DFT results

unmodified copper (111), ordered monolayer of the alkyne C10H18 (R-C≡CH → RCC* + ½ H2, R = octyl), coverage 4.55 molecules nm⁻², 1 per surface cell / BEEF-vdW on rev-vdW-DF2 geometries (remark: not checked against measurements) / ΔE_rxn per molecule (vs uncoated surface + gas, negative if favourable) -0.73 eV / φ (uncoated substrate) 4.97 eV
neutral loss of CO on electron ionization of gaseous Co(CO)(NO) (products: Co(NO)⁺ + CO + 2 e⁻) / PBE0-D3(BJ)//ωB97X-D3(BJ) (remark: not checked against measurements) / thermochemical threshold at 0 K 9.17 eV
one Sr atom on free-standing monolayer h-BN with an isolated B vacancy, rim-substituted by 3 O atoms / HSE06+rVV10 on r²SCAN+rVV10 geometries (remark: the same calculation in r2SCAN+rVV10 missed its lab check) / E_bind at the most favourable binding site, free-atom reference, positive when bound 0.60 eV / transition-state energy relative to the isolated atom, for passage through the sheet 3.54 eV / energy change from an adatom on the pristine sheet to the most stable site -0.37 eV / ETS for penetration vs. adatom on the pristine sheet 3.78 eV
Si in place of Hf at the 180° domain wall on (100) in polar orthorhombic (Pca21) HfO2, with the tetragonal pattern kept and the polar layers in register, charge 0, defect at (0, 0, 0) of the non-polar parent's cell, one defect per 51 Å² of wall / r²SCAN on r²SCAN+rVV10 geometries (remark: not checked against measurements) / energy difference between the two domains (absolute value) 0.007 eV